First-principles data

With HSE06, we obtain for the C interstitial near the SiO$_{2}$/4H-SiC(11-20) interface (0.9 Å into the 4H-SiC from interface 1, bonded to 1 C + 2 Si at charge +2, bonded to 1 C + 3 Si at charge -2) (remark: one site in one model; one charge is only metastable; a lower state of another sort isn't counted; the defect moves or rebonds away from this site; this method missed its lab check) a transition level above valence band of 4H-SiC (0/-1) of 3.85 eV, a transition level below conduction band of 4H-SiC (0/-1) of -0.71 eV, a transition level above valence band of amorphous SiO2 (0/-1) of 6.25 eV and a transition level below conduction band of amorphous SiO2 (0/-1) of 1.22 eV.

Calculations on the H interstitial near the Al$_{2}$O$_{3}$/4H-SiC(0001) interface (4.9 Å into the amorphous Al2O3 from interface 1, the Si face, (0001), of 4H-SiC against Al2O3, bonded to 1 O at charge +1, bonded to 2 Al at charge -1) with HSE06 (remark: one site in one model; a metastable level; its depth differs with its charge; this method missed its lab check) yield a transition level above valence band of 4H-SiC (0/-1) of 0.19 eV, a transition level below conduction band of 4H-SiC (0/-1) of 2.94 eV, a transition level above valence band of amorphous Al2O3 (0/-1) of 2.26 eV and a transition level below conduction band of amorphous Al2O3 (0/-1) of 3.18 eV.